DFT results

* In3Al4As4Bi3 (R3m): r²SCAN E_form -0.2 eV atom⁻¹
* Pd5Ag4 (#12): EAM (force field) bulk modulus 150 GPa
* ordered MgTe0.75S0.25 (#38): HSE theoretical minimum direct band gap 2.545 eV
* YLuCr2O8 (#119), AFM stacking of FM (001) layers: r²SCAN mass density 5.270 g cm⁻³, mean NN distance 1.802 angstrom
* Co5Ti6 (Immm): GGA-PBEsol Debye characteristic temperature from elastic data 395.7 K
* FeCo2Pb (#225), fixed FeCo2Ga cell: GGA-PBEsol net magnetization 1.2 μ_B/atom
* TiZnBi (#139): r²SCAN mean atomic volume 20 Å³ per atom
* Ru2HfVN4 (R3m), on the lattice of Al2HfVN4: v2-sregTM theoretical bandgap energy 0.0 eV
* Ca5Ag4Al (#123): r²SCAN E_form -0.3 eV atom⁻¹
* ordered Sr0.25Ca0.75Po (#221): TASK theoretical minimum direct band gap 2.766 eV
* Mg2AgO6I (R3), R3 order with 62% unlike pairs: HSE (remark: doubtful: it includes the strain energy of another functional's geometry) E_form -1.2 eV atom⁻¹
* Be4ZnTe5 (#166): GGA-PBEsol mean atomic volume 20 Å³ per atom
* GaIn5N3Sb3 (#25): SevenNet-l3i5 (machine-learned potential) (remark: doubtful: it relaxed to a cell whose proportions differ from the given one's by over 8%) softest optical mode frequency at q = 0 (negative if unstable) 17.50 1/cm
* NiAs-type PtSb (#194): GGA-PBEsol elastic tensor component C13 99.66 GPa, elastic tensor component C33 268.4 GPa, elastic tensor component C44 28.26 GPa, ν_VRH 0.386, isotropic aggregate VP 3.840 km s⁻¹, polycrystalline transverse sound velocity 1.656 km s⁻¹
* Ag3InP2O8 (#12), (001) plane strained biaxially by +1.5%: HSE theoretical bandgap energy 3.0 eV
* Pb4SnSeTe4 (#139): SevenNet-l3i5 (machine-learned potential) mean atomic volume 34 Å³ per atom
* Ag4HgGe2Te7 (Cc): GGA-PBEsol mean atomic volume 31 Å³ per atom
* Pb6HgSTe6 (#160): PET-OMAD-S (machine-learned potential) (remark: without LO-TO splitting) ω_max(Γ) 175 1/cm
* K2CdSiTe4 (#121), I-42m ordered phase, 33% dissimilar pairs: AM05 (remark: doubtful: it includes the strain energy of another functional's geometry) relative energy vs. the I-42m ordering with 100% heteroatomic pairs 69.96 meV per atom
* PbZrO3 (#38): optB88-vdW electron effective mass 0.35 m_e
* SrSn2 (C2/m): HSE theoretical bandgap energy 0.0 eV
* CaV2O6 (#123): EV93 theoretical minimum direct band gap 0.662 eV
* C24H15AsF6O8S8 (#2): HSE06+D3(BJ) theoretical bandgap energy 0.3 eV
* Mo15Sn2Se19 (#167), (0001) plane strained biaxially by -2%: HSE energy relative to the unstrained structure 3.582 meV per atom, mean in-plane stress (negative in compression) -1.291 GPa